When W on Hf's site next to Zr on Hf's site in monoclinic HfO2 (space group P21/c) (charge 0, spin 1, about C1 symmetry, nucleus: O with 1 W at 2.13 Å and 3 Hf at 2.14 to 2.25 Å, 2.13 Å from the atom with the most spin) is calculated with PBEsol on HSE06 geometries, the ¹⁷O Fermi contact term is 0.01 MHz, the ¹⁷O dipolar hyperfine coupling T (A∥ = a$_{iso}$ + 2T) is -2.73 MHz, the ¹⁷O quadrupolar coupling constant C$_Q$ is -2.00 MHz and the Voronoi atomic spin population ρ is 0.064 electrons.

We ran DD-PBE0 on HSE06 geometries on Fe on Ga's site next to interstitial Li in beta-Ga2O3 (space group C2/m) (charge +1, spin 5/2, on the Ga site with 6 O at a mean 2.00 Å, about C1 symmetry, nucleus: O with 3 Ga at 1.87 to 2.08 Å and 1 Fe at 2.11 Å, 2.11 Å from the atom with the most spin) and found that its ¹⁷O Fermi contact term is -9.86 MHz, its ¹⁷O dipolar hyperfine coupling T (A∥ = a$_{iso}$ + 2T) is -2.80 MHz, its ¹⁷O quadrupolar coupling constant C$_Q$ is -2.53 MHz and its Voronoi atomic spin population ρ is 0.077 electrons.

When the ($\mathrm{V_{O}}$–$\mathrm{Ti_{Mg}}$) defect complex in MgO (charge 0, spin 1, about C4v symmetry, nucleus: O with 5 Mg at 2.08 to 2.12 Å and 1 Ti at 2.14 Å, 2.14 Å from the atom with the most spin, mean of 4 alike) is calculated with r²SCAN on HSE06 geometries (remark: in a test radical the isotropic part was over 25% off the all-electron value), the ¹⁷O Fermi contact term is -3.86 MHz and the ¹⁷O dipolar hyperfine coupling T (A∥ = a$_{iso}$ + 2T) is -2.65 MHz.

When La on Zr's site in ZrSiO4 (space group I41/amd) (charge +1, spin 1, about C1 symmetry, nucleus: O with 1 Si at 1.68 Å, 1 Zr at 2.23 Å and 1 La at 2.60 Å, 5.15 Å from the atom with the most spin) is calculated with PBEsol on HSE06 geometries (remark: the defect's images may have set the spin's place), the ¹⁷O Fermi contact term is -13.4 MHz, the ¹⁷O dipolar hyperfine coupling T (A∥ = a$_{iso}$ + 2T) is -24.3 MHz, the ¹⁷O quadrupolar coupling constant C$_Q$ is -4.26 MHz and the Voronoi atomic spin population ρ is 0.319 electrons.